With HSE06, we obtain for D019 Co3W (-2% uniaxial strain along [0001]) (remark: doubtful) a strain energy E_s of 7.185 meV/atom and a stress along the uniaxial loading direction (positive for tension) of -9.699 GPa.
With HSE06, we obtain for CdMgSTe [R3m, rhombohedral] a computed VBM–CBM gap of 1.6 eV.
With PBEsol, we obtain for Al2As5Ga2In [Cm, monoclinic] a longitudinal sound speed in the polycrystalline material of 4.957 km/s, a polycrystalline shear wave velocity of 2.807 km/s and a Θ_D (elastic) of 323.3 K.
Calculations on Mn5Ni [P-62m, hexagonal] with LDA yield a computed VBM–CBM gap of 0.0 eV.
With r²SCAN+rVV10, we obtain for Na2MnSnS4 [I-4] (+3% biaxial strain in the (001) plane) (remark: doubtful: it relaxed to a cell whose proportions differ from the given one's by over 8%) a magnetic moment per atom of 0.0 μB/atom.
With PBEsol, we obtain for PbTe2 [Pa-3] a mass density of 6.942 g/cc, a mean nearest-neighbour (NN) spacing of 2.914 Å, a lattice constant a of 7.620 Å and an average distance from the Te site to its first coordination shell of 2.763 Å.
Calculations on AgCs2F5 [P4/mmm, tetragonal] with PBEsol (remark: doubtful: it relaxed to a cell whose proportions differ from the given one's by over 8%) yield a volume per atom of 22 Å3/atom.
With PBEsol, we obtain for BaC6Fe2Sr [Fm-3m, cubic] (on the lattice of BaSrFe2O6) a min. optical phonon freq. at Γ (imag. as negative) of -237.0 cm⁻¹.
Calculations on Al2NiRh [I-4m2, tetragonal] with PBEsol yield a volume per atom of 13 Å3/atom.
Calculations on CdMgTe5Zn3 [R3m, rhombohedral] with r2SCAN (remark: without LO-TO splitting) yield a top zone-centre optical mode of 281 cm⁻¹.
Calculations on AlCuNi2 [I4/mmm, tetragonal] (+1% biaxial strain in the (001) plane) with r2SCAN yield a volume per atom of 11 Å3/atom.
Calculations on CuSe2V [P6_3mc, hexagonal] with PBEsol (remark: without LO-TO splitting) yield a top zone-centre optical mode of 354 cm⁻¹.
With LDA, we obtain for HfN3VW [Imm2, orthorhombic] (remark: doubtful: it includes the strain energy of another functional's geometry) an E_form of -1.2 eV per atom.
Calculations on NiAs-type AuSn (-0.5% uniaxial strain along [11-20]) with PBEsol (remark: doubtful: the k-mesh, or the interpolation on it, may be too coarse) yield an intrinsic resistivity at 300 K of 11 μΩ-cm. Experimentally, unstrained AuSn (P63/mmc) has a resistivity of 8 μΩ cm (298 K).
Calculations on InScZn [F-43m, cubic] with HSE06 yield a computed VBM–CBM gap of 0.0 eV.
With AM05, we obtain for AlAs5GaIn2Sb [Cm, monoclinic] a volume per atom of 27 Å3/atom.